r2SCAN predicts that sulfur replacing aluminum at a Σ5 (310)[001] symmetrical tilt boundary in CsCl-structured RuAl (3.55 solutes per nm² of boundary) has a minimum S-Ru distance of 2.31 Å, a minimum S-Al distance of 2.50 Å, a S solute Bader net charge of -0.87 e and an additional expansion perpendicular to the boundary plane vs. the clean boundary of 0.03 Å.
HSE06-D3//r²SCAN+rVV10 gives SiMe3Cl adsorbed on bare rutile SnO2(110) (coverage 0.78 per nm², intact) (remark: not checked against measurements; depends on the slab's thickness; at best metastable, as a reacted form is lower in r2SCAN+rVV10) an adsorbate binding energy Eb (more negative = stronger binding) of -1.40 eV.
LAK ΔSCF on r²SCAN geometries gives the metal atom (of those within 4 Å) whose 1s level changes most at interstitial H (charge +1) in amorphous In-Ga-Zn-O (In:Ga:Zn = 3:1:1) (remark: not checked against measurements; a learned potential made the glass; without the cell's charged background, about 0.2 eV higher per unit of positive charge; some sites include a lasting rearrangement of the glass) an average In 3d binding energy shift for 11 sites occupied by In, with respect to the In average in the defect-free film of 0.27 eV, an In 3d XPS binding-energy shift from the element's average in the defect-free film (lowest of 11 sites occupied by In) of 0.06 eV, an In 3d chemical shift with respect to the average In 3d binding energy in the defect-free film, highest of 11 sites where that atom is indium of 0.55 eV, an In 3d BE shift vs. the defect-free film's In mean (average of the 4 sites with 5 O as bonded neighbors) of 0.40 eV and an In 3d BE shift vs. the defect-free film's In mean (average of the 6 sites with 6 O as bonded neighbors) of 0.17 eV.
HSE06 on r²SCAN+rVV10 geometries predicts that polar orthorhombic (Pca21) Hf0.5Zr0.5O2 with Si on 6.25% of the cation sites (clamped to the polar phase's (001) plane at -1% biaxial strain, in its own lowest orientation, one quasi-random Hf15Zr15Si2O64 cell) (remark: not checked against measurements) has a theoretical Eg (counting any defect levels) of 5.73 eV.
ωB97X-D3(BJ) gives gaseous AlMeBr2⁻ (doublet, anion of: dibromo(methyl)aluminium) a distance between the aluminum and carbon atoms of 1.988 Å, an Al(center)–Br(ligand) distance of 2.388 Å, an angle Br-Al-Br of 107 deg and a Br-Al-C bond angle of 107 deg.
HSE06+rVV10 on r²SCAN+rVV10 geometries gives single Pt atom on free-standing monolayer 1H-MoSe2 with a single Mo vacancy (remark: the same calculation in r2SCAN+rVV10 missed its lab check) a binding energy at the most stable site, relative to the free atom (positive = bound) of 8.51 eV, a penetration transition-state energy vs. free atom of -8.31 eV, a lowest-energy-site energy with respect to an adatom on the pristine monolayer of -5.68 eV and an energy relative to an adatom on the pristine sheet at the transition state for passing through of -5.47 eV.
r²SCAN ΔSCF predicts that a Zn atom (neighbours O at 1.89, 1.90 and 1.90 Å; nearest metal Zn at 3.01 Å; 2.31 Å from the defect) at an O vacancy (charge +2; the missing O was bonded to 1 In and 3 Zn; nearest metals Zn at 2.0 Å, Zn at 2.3 Å, In at 2.4 Å, Zn at 2.6 Å and Zn at 3.3 Å) in amorphous In-Ga-Zn oxide (In:Ga:Zn = 1:1:4) (remark: not checked against measurements; a learned potential made the glass; without the cell's charged background, about 0.2 eV higher per unit of positive charge) has a Zn 2p core-level binding energy shift relative to the Zn average in the defect-free film of 0.88 eV.
r²SCAN+rVV10//rev-vdW-DF2 gives decomposition of adsorbed CH2CO to adsorbed CH2 and adsorbed CO on the Mo(111) surface (remark: not checked against measurements) a surface reaction energy ΔE, each adsorbate in its own cell of 0.03 eV.
LAK on r²SCAN geometries predicts that a Zn atom (with a share of the trapped electrons; neighbours O at 2.03, 2.03 and 2.05 Å; nearest metal Zn at 2.49 Å; 2.82 Å from the defect) at an O vacancy holding one H (charge -1; as H on metal; the missing O was bonded to 1 In and 2 Zn; nearest metals Zn at 1.8 Å, In at 2.1 Å, Zn at 2.8 Å, Zn at 2.8 Å and Zn at 3.0 Å) in amorphous In-Ga-Zn-O (In:Ga:Zn = 1:3:6) (remark: such values missed their lab check; a learned potential made the glass; it may ionize in a larger cell; metals trap two of the electrons, and in HSE06 such forms are almost never as stable as charge +1; the sign means little, as η is near 1) has a C_Q (e²qQ/h) of ⁶⁷Zn of -12.0 MHz and an EFG asymmetry parameter η of 0.85.
PBEsol on r²SCAN geometries gives an added Ru atom in a-Nb2O5 (charge q = +2, EF − E_VBM = Eg/2, mean of the per-cell minimum-energy sites) (remark: not checked against measurements; a learned potential made the glass; the glass settled further in some cells) a dissolution energy relative to bulk Ru of 0.17 eV and a solution energy relative to an isolated Ru atom of -7.59 eV.
HSE06 gives Ir_i in 4H-SiC [No. 186] (spin state with total moment 1 μB for defect charge +2 and 0 μB for defect charge +1, metastable form of the defect at charge +2) (remark: one charge is never the lowest (negative U)) a (2+/+) double donor level above the valence band of 0.29 eV and a (2+/+) double donor level below the conduction band of 2.85 eV.
r²SCAN+rVV10 predicts that a free-standing (101) slab of polar orthorhombic (Pca21) HfO2 with 8 cation layers (36 Å² surface cell with 3 O chemisorbed on each side in a peroxide configuration, polar along [001]) (remark: not checked against measurements; it may have no barrier to the lower form; only metastable) has a cation interlayer relaxation Δd_1,2 vs. bulk (counted from the P+ surface) of 4.3 %, a cation interlayer relaxation Δd_2,3 vs. bulk (counted from the P+ surface) of -0.6 %, a cation interlayer relaxation Δd_3,4 vs. bulk (counted from the P+ surface) of 0.8 %, a cation interlayer relaxation Δd_4,5 vs. bulk (counted from the P+ surface) of 0.6 %, a cation interlayer relaxation Δd_5,6 vs. bulk (counted from the P+ surface) of 4.4 % and a cation interlayer relaxation Δd_6,7 vs. bulk (counted from the P+ surface) of 1.2 %.
RPBE//rev-vdW-DF2 gives Si2Cl6* dissociation to 2 SiCl3* on the Si termination of TaSi2(10-12) (remark: a lower path, on which other bonds change too, may exist; DFT didn't follow the whole path) an ETS relative to the gas-phase reactant of 1.67 eV.
r²SCAN on r²SCAN+rVV10 geometries gives the reaction Mg-O + H2O → Mg-OH + H-O of one molecule with one Mg-O bond in MgSiO3 glass (a single bond of length 1.91 Å selected for low TS energy, target Mg bound to 5 O, departing O bound to 1 Si plus 2 Mg at 88° and 170° from the bond) (remark: not checked against measurements; a learned potential made the glass; other bonds change too; the search is unsure in glasses with a metal) a pre-reactive complex energy relative to the separated reactants (free molecule and empty glass) of -1.23 eV.
B2GP-PLYP-D3(BJ)//ωB97X-D3(BJ) predicts that F⁻ production by DEA to gas-phase HfHF with HfH as the neutral fragment (remark: not checked against measurements) has a minimum energy thermochemically required for the reaction at 0 K of 3.41 eV.
HSE06 on r²SCAN+rVV10 geometries gives rock salt-type GaN:Er (41.7% of cations) (fully relaxed, single Ga28Er20N48 SQS) (remark: not checked against measurements; 4f levels left out) a valence-band maximum relative to that of the wurtzite phase, aligned at the anions of 0.59 eV and a CBM offset from the wurtzite phase with alignment at the anions of 0.15 eV.
PBEsol predicts that the band of the rock of SiH2 bonded to two Si (the higher in wavenumber of 2 such; one mode per cell) at the reacting site before the step H* + H* → H2(g) (with both atoms from the first of two neighbouring top atoms that aren't dimerised (SiH-H and SiH-H); each site atom also has an outer H) on H-terminated Si(001)-(2×1) (2.4 nm² per periodic cell) (remark: not checked against measurements; less sure, as it couples to atoms that were held; rough, from few k-points) has an IR band intensity per simulation cell (sum over both field directions parallel to the surface) of 0.0 km/mol.
r2SCAN gives Mg/Hf co-substituted wurtzite AlN with cation-site fractions of 16.7% Mg and 16.7% Hf (film orientation (0001), +3% biaxial strain, single quasi-random Al32Mg8Hf8N48 supercell, mono-domain) (remark: not checked against measurements) a stress-form piezoelectric constant (e33) of 3.40 C/m2, a stress-form piezoelectric constant (e31) of -0.57 C/m2, a stress-form piezoelectric constant (e15) of -0.07 C/m2 and a piezoelectric stress constant e31,f of a clamped thin film of -3.16 C/m2.
r2SCAN gives an In atom (bonded to 5 O; to 6 O without the defect; 2.29 Å from the defect) at an O vacancy (charge 0; the missing O was bonded to 4 In; nearest metals In at 1.9 Å, In at 2.1 Å, In at 2.3 Å, In at 2.3 Å and In at 3.4 Å) in amorphous In-Ga-Zn-O (In:Ga:Zn = 10:1:1) (remark: not checked against measurements; a learned potential made the glass; with the core hole its sign may differ) an initial-state ΔBE(In 1s) vs. the In mean in the defect-free film of 0.28 eV and an In 1s binding energy shift in the initial-state approximation, relative to the same atom without the defect of 0.42 eV.
transition-state theory on optB88-vdW//r²SCAN+rVV10 predicts that tetrakis(dimethylamido)molybdenum adsorbed on a full inhibitor layer of acetic acid (bound by AcOH → C2H3O2* + ½ H2; 5.6 per nm²) on bare TiN(100) surface (in-plane cell area 1.78 nm²) (remark: not checked against measurements; its electronic state is in doubt; with estimated vibrations) has a log10 of the first-order rate constant for molecular desorption in s⁻¹ at 150 °C of 11.3 and a log10 of the first-order rate constant for molecular desorption in s⁻¹ at 250 °C of 12.7.
r2SCAN gives a near-interface P_Si defect on a Si DB site (three N neighbors) in the SiO2/Si3N4 stack (depth in a-Si3N4 = 6.8 Å, relative to interface 1) (remark: one site in one model; a metastable level in HSE06; the glass itself may hold the carrier; the same calculation in HSE06 missed its lab check) a (+1/0) charge transition level above the a-Si3N4 VBM of 0.63 eV and a (0/-1) charge transition level above the a-Si3N4 VBM of 2.82 eV.
ωB97M(2)//PBE0-D3(BJ) predicts that the gas-phase reaction AuMe3(PMe3) + HF → AuMe2F(PMe3) + CH4 (remark: not checked against measurements) has a ΔH(298 K) of reaction of -62.3 kJ/mol.
ωB97X-D3(BJ) predicts that the gas-phase abstraction Ta((CH3)3CN)(N(CH3)2)3 + H → Ta((CH3)3CN)(CH3NCH2)(N(CH3)2)2 + H2 has a Ta Hirshfeld charge (first product) of 0.68 e, an internuclear distance R(H–H) of the bond created in the second product of 0.76 Å and an order of the new H–H bond in the second reaction product from Mayer analysis of 1.00.
HSE06 gives wurtzite ZnO with Cd on 41.7% of the cation sites (stress-free, one quasi-random Zn28Cd20O48 cell) (remark: not checked against measurements) a piezoelectric coupling coefficient kt^2 of 9.7 %.